Computed values

| Crystal | Case | Functional | Remark | Segregation energy from a substitutional site in bulk W (negative if bound) (most stable site) [eV] |
|---|---|---|---|---|
| silicon at the [1-10] tilt Σ3 (111) symmetric coincidence-site-lattice grain boundary in BCC W | one solute atom per 0.70 nm² | RPBE | the same calculation in r2SCAN missed its lab check | -1.44 |